First-principles data

crystal & symmetry & functional & unscreened Drude ħω_p [eV] & minimum Drude plasma frequency over polarization directions [eV] & lowest plasmon energy [eV] & α_s (opaque sample) [%] & luminous transmittance of a 10 nm thick film [%] & spectral extent of optical hyperbolicity [eV] \\
\hline
Ti-Mo-In compound Ti3Mo2In & P4/mmm, no. 123 & r2SCAN & 4.68 & 2.02 & 11.63 & 41 & 20 & 0.13 \\